r²SCAN gives Li4MgPt2Zn (space group P-4m2) a mean Bader charge (Li) of 0.85 e, a mean Bader charge (Mg) of 1.45 e, a mean Bader charge (Pt) of -2.43 e and a mean Bader charge (Zn) of 0.03 e. r2SCAN shifted to the HSE06 gap+SOC gives Tl5At2F3 (space group C2/m) a theoretical onset above band gap of 0.55 eV, an onset of direct absorption at 10 per μm of 2.29 eV, a direct absorption at 589 nm of 0.58 per μm and an efficiency of an ideal solar cell 0.5 μm thick by direct absorption of 14.3 %. r2SCAN+U predicts that Np3O7F (space group Cmmm) has a mean Bader basin volume (Np) of 15.0 Å³, a mean Bader basin volume (O) of 15.2 Å³ and a mean Bader basin volume (F) of 15.8 Å³. r²SCAN gives AlSbO4 (space group Cmmm) an elastic constant (C44) of 159 GPa, an elastic constant (C55) of 120 GPa and an elastic constant (C66) of 68.7 GPa.